Calculations on the reaction HF* → F* + H* on Si-terminated tetragonal MoSi2(112) precovered with 14.5 F per nm² (slab cell with a surface area of 1.24 nm²) with r2SCAN+rVV10//rev-vdW-DF2 (remark: not checked against measurements; the surface itself rearranges; an adsorbed state may be short-lived; the layer has a lower arrangement that the search missed; may include a further rebuilding of the surface) yield an energy change of the surface reaction, each species adsorbed on its own of -1.37 eV. Calculations on the reaction GaMe3 → GaMe2* + Me* (dissociative adsorption) on adsorbate-free Ru(0001) (in-plane supercell area 1.01 nm²) with rev-vdW-DF2//r2SCAN+rVV10 (remark: not checked against measurements) yield a best-site reaction energy, separated reactants to product (best of the sites found) of -2.24 eV. With r2SCAN+rVV10//rev-vdW-DF2, we obtain for Ti(NH2)Cl(a) → Ti(NH2)(a) + Cl(a) on TiN(100)-N/Ti (remark: this method puts whole depositions too far uphill) an energy change of the surface reaction, each species adsorbed on its own of 1.51 eV. Calculations on CH2C* dissociation to CH2* + C* over the Si-terminated C54-TiSi2(111) slab with RPBE//rev-vdW-DF2 (remark: not checked against measurements; the surface itself rearranges) yield an energy change of the surface reaction, each species adsorbed on its own of 0.21 eV. With RPBE//rev-vdW-DF2, we obtain for the reaction CH3CH* → CH3C* + H* on Si-terminated ZrSi2(021) (axes c < a < b) (remark: not checked against measurements) an energy change of the surface reaction, each species adsorbed on its own of -0.20 eV. With ωB97M-V//r2SCAN+rVV10, we obtain for the reaction AcOH → OAc* + H* (by O-H scission, opening one of the surface's Si-N bonds; AcOH = acetic acid) on OH- and NH-terminated β-Si3N4(0001) (6.0 OH/nm², 6.0 NH/nm²) (in-plane cell area 1.50 nm²) (remark: not checked against measurements; the slab has a lower form) an E(adsorbed products) − E(separated reactants) of 0.66 eV. With rev-vdW-DF2//r2SCAN+rVV10, we obtain for the reaction Ru(chd)(CO)3 → Ru(chd)(CO)2* + CO (Ru(chd)(CO)3 = tricarbonyl(1,3-cyclohexadiene)ruthenium) on Mo native oxide, modeled as a-MoO3 with 4.1 OH/nm² (in-plane cell area 1.46 nm²) (remark: not checked against measurements; one patch of a glass that a learned potential made) an energy of the separated products relative to the separated reactants of 0.07 eV. Calculations on the reaction Hf-O + H2O → Hf-OH + H-O of one molecule with one Hf-O bond in a-Hf2Si2O5N2 (at one 1.89 Å bond picked as typical, with the attacked Hf bonded to 3 O and 2 N, and the leaving O to 1 Si and 1 Hf at an angle of 157° to the bond) with rev-vdW-DF2 on r2SCAN+rVV10 geometries (remark: the same calculation in r2SCAN+rVV10 missed its lab check on reaction energies; a learned potential made the glass; the search is unsure in glasses with a metal; the attacked bond doesn't fully break) yield a net reaction energy E_rxn (reference: molecule in vacuum and empty glass matrix, negative values favorable) of 0.51 eV. With rev-vdW-DF2//r2SCAN+rVV10, we obtain for the reaction Mo(CO)6 → Mo(CO)5* + CO* at a full inhibitor layer of thiophene (bound by thiophene → C4H4S*; 2.7 per nm²), less one molecule per cell, on bare tungsten(110) (in-plane cell area 1.48 nm²) (remark: not checked against measurements; other bonds change too) an E(adsorbed products) − E(separated reactants) of -3.48 eV. With r2SCAN+rVV10, we obtain for the reaction CH3* + H* → CH2* + H2(g) (elimination from an adsorbed fragment; the group's H leaves with the other site's H, and its C atom bonds to that site) at an atom of a step's edge and a top atom bonded to it (C-CH3 and Si-H) on H-precovered 4H-SiC(0001) surface with bilayer steps, bare only where the reaction needs open sites (in-plane supercell area 2.62 nm²) (remark: not checked against measurements) a reaction energy ΔEr to the isolated products of 2.35 eV, a reaction energy ΔE before by-product desorption, products adsorbed of 2.32 eV and a desorption energy E_des (gaseous product) of 0.03 eV. Calculations on the reaction O-H* + MoCl5 → O-MoCl4* + HCl on OH-terminated amorphous TiO2 (4.1 OH nm⁻²) (in-plane cell area 1.46 nm²) with HSE06-D3(BJ)//r2SCAN+rVV10 (remark: not checked against measurements; one patch of a glass that a learned potential made) yield an E(adsorbed products) − E(separated reactants) of -2.00 eV, an energy of the separated products relative to the separated reactants of -1.60 eV and a desorption energy E_des of the gas-phase product of 0.40 eV. Calculations on the reaction tmeda* → CH3N(CH2)CH2CH2N(CH3)CH3* + H* on Si-terminated CoSi2(111) (tmeda: tetramethylethylenediamine) with optB88-vdW//rev-vdW-DF2 (remark: not checked against measurements) yield an energy change of the surface reaction, each species adsorbed on its own of 0.38 eV. Calculations on the reaction OctSH → C8H17S* + H* (by S-H scission; OctSH = 1-octanethiol) on OH-terminated amorphous Al2O3 (7.2 OH nm⁻²) (in-plane cell area 2.22 nm²) with optB88-vdW//r2SCAN+rVV10 (remark: not checked against measurements; one patch of a glass that a learned potential made; the slab has a lower form) yield an E(adsorbed products) − E(separated reactants) of -0.89 eV. With HSE06-D3(BJ)//r2SCAN+rVV10, we obtain for the reaction O-H* + MoCl5 → O-MoCl4* + HCl at a full inhibitor layer of aniline (bound by aniline + OH* → C6H6N* + H2O; 2.3 per nm²) on hydroxylated m-ZrO2(-111) slab carrying 4.5 bridging OH per nm² (in-plane cell area 1.33 nm²) (remark: not checked against measurements) an E(adsorbed products) − E(separated reactants) of -1.81 eV. With rev-vdW-DF2//r2SCAN+rVV10, we obtain for the reaction Hf(NMe2)4 → Hf(NMe2)3* + NMe2* (Hf(NMe2)4 = tetrakis(dimethylamido)hafnium) at a full inhibitor layer of acetic acid (bound by AcOH → C2H3O2* + ½ H2; 6.8 per nm²), less one molecule per cell, on bare Co(0001) (1.47 nm² cell) (remark: not checked against measurements) an E(adsorbed products) − E(separated reactants) of -0.65 eV. Calculations on the etch step Cl2(g) → 2 Cl (each on 1 Ge) (Cl2 breaking its Cl-Cl bond) on bare Ge(100), with buckled dimers (p(2×2)) (1.28 nm² cell) with HSE06-D3(BJ)//r2SCAN+rVV10 (remark: not checked against measurements) yield a reaction energy with the separated reactants as the zero of energy of -4.29 eV. Calculations on splitting of CHCO* into co-products CH* and CO* on the (111) face of iridium with optB88-vdW//rev-vdW-DF2 (remark: not checked against measurements) yield an energy change of the surface reaction, each species adsorbed on its own of -1.30 eV. With optB88-vdW//rev-vdW-DF2, we obtain for C–H bond scission of adsorbed CH to C* and H* on Cu(111) (remark: not checked against measurements) an energy change of the surface reaction, each species adsorbed on its own of 1.30 eV. With RPBE//r2SCAN+rVV10, we obtain for the ligand transfer F* + Si(CH3)3(NMe2) → NMe2* + SiF(CH3)3, which hands NMe2 to a top Hf atom (originally bonded to 5 F and 1 O) on amorphous HfO2 with 6.7 F per nm² (1.19 nm² cell) (remark: not checked against measurements; one patch of a glass that a learned potential made; the product has a lower form; the surface is metastable, as it has a lower form) a net reaction energy including product desorption, relative to the separated reactants of 0.12 eV and a desorption energy of the product molecule of -0.56 eV. With optB88-vdW//rev-vdW-DF2, we obtain for the elementary step SiH4* → SiH3* + H* on F-covered Mo(110) with 7.1 preadsorbed F atoms per nm² (slab cell with a surface area of 1.12 nm²) (remark: not checked against measurements; the layer rearranges into a higher form than its reference, and a lower one may exist; an adsorbed state may be short-lived; it may split as it lands) an energy change of the surface reaction, each species adsorbed on its own of -0.21 eV. Calculations on the reaction O-H* + MoCl5 → O-MoCl4* + HCl at a full inhibitor layer of butylphosphonic acid (bound by BuPO3H2 + OH* → PC4H10O3* + H2O; 3.4 per nm²), less one molecule per cell, on amorphous SiO2 with 4.1 OH per nm² (1.45 nm² cell) with r2SCAN+rVV10 (remark: not checked against measurements; one patch of a glass that a learned potential made; the slab has a lower form) yield an E(adsorbed products) − E(separated reactants) of -0.95 eV. With optB88-vdW//rev-vdW-DF2, we obtain for splitting of chemisorbed SiIN(CH3)2 into adsorbed SiN(CH3)2 and an iodine adatom on Si-terminated Mo3Si(110) (remark: not checked against measurements) an energy change of the surface reaction, each species adsorbed on its own of 0.07 eV. With r2SCAN+rVV10, we obtain for the reaction Cl* + H* → HCl(g) (recombinative desorption) at the two atoms of one dimer (Ge-Cl and Ge-H) on 2×1-reconstructed Si(001), otherwise Cl-terminated (in-plane supercell area 2.36 nm²) (remark: not checked against measurements) a reaction energy ΔEr to the isolated products of 2.11 eV, a reaction energy ΔE before by-product desorption, products adsorbed of 1.65 eV and a desorption energy E_des (gaseous product) of 0.46 eV. With RPBE//r2SCAN+rVV10, we obtain for the reaction SiH2Cl* → SiHCl* + H* (decomposition of an adsorbed fragment; the group's H moves to a surface Si atom that is two bonds from its site, and its Si atom bonds to a surface Si atom that is two bonds from its site) at the two atoms of one dimer (Si-SiH2Cl and Si-Cl) on otherwise clean Si (001)-2×1 surface with −3.0% in-plane lattice strain (in-plane supercell area 2.22 nm²) (remark: not checked against measurements) a reaction energy to the product, at the best site found of -0.69 eV. With RPBE//rev-vdW-DF2, we obtain for CH2CCHCCH(a) → CH2CCHCC(a) + H(a) on RhAl(110)-Al/Rh (remark: not checked against measurements) an energy change of the surface reaction, each species adsorbed on its own of 0.56 eV. Calculations on the reaction H* + H* → H2(g) (recombinative desorption) at the two atoms of one dimer (Ge-H and Ge-H) on H-covered Ge0.875Sn0.125(001)-2×1, strained to the lattice of Ge (−1.9%) (2.56 nm² cell) with RPBE//r2SCAN+rVV10 (remark: not checked against measurements; one random arrangement of the alloy) yield a reaction energy ΔEr to the isolated products of 0.70 eV, a reaction energy ΔE before by-product desorption, products adsorbed of 0.71 eV and a desorption energy E_des (gaseous product) of -0.01 eV. With RPBE//rev-vdW-DF2, we obtain for the reaction Mo(NH)F6* → MoF6* + NH* on Mo/N-terminated β-Mo2N(001) (remark: this method puts whole depositions too far uphill) an energy change of the surface reaction, each species adsorbed on its own of -0.87 eV. Calculations on CHNH2(ads) → CNH2(ads) + H(ads) on the Rh(111) surface with rev-vdW-DF2 (remark: not checked against measurements) yield an energy change of the surface reaction, each species adsorbed on its own of -0.47 eV. Calculations on the reaction Ru(C6H6)* → Ru* + C6H6* on Ru/Si-terminated CsCl-type RuSi(110) with r2SCAN+rVV10//rev-vdW-DF2 (remark: this method puts whole depositions too far uphill) yield an energy change of the surface reaction, each species adsorbed on its own of 1.66 eV. Calculations on the reaction Si-OH + HF → Si-F + H2O of one molecule with one Si-OH bond in amorphous Si36O75H6 cell representing SiO2 with one OH per six silicon atoms (for a single site chosen for its low-energy transition state, bond length 1.62 Å, the Si under attack bound to 4 O and the departing O to 1 H and 1 Si at 118° to that bond) with r2SCAN+rVV10 (remark: this method missed its lab check on reaction energies; the glass is a bond-switching model) yield an E(reacted glass) + E(gas-phase by-product) − E(pristine glass) − E(gas-phase reactant) of -0.30 eV. With rev-vdW-DF2, we obtain for splitting of chemisorbed SiF3I into adsorbed SiF2I and a fluorine adatom on Si-terminated NiSi2(111) (remark: not checked against measurements) an energy change of the surface reaction, each species adsorbed on its own of -0.71 eV. Calculations on the reaction Ti-O + H2O → Ti-OH + H-O of one molecule with one Ti-O bond in a-TiSi2O6 (minimum over the sampled bonds of this type) with r2SCAN+rVV10 (remark: this method missed its lab check on reaction energies; a learned potential made the glass; the search is unsure in glasses with a metal) yield a net reaction energy E_rxn (reference: molecule in vacuum and empty glass matrix, negative values favorable) of -1.66 eV.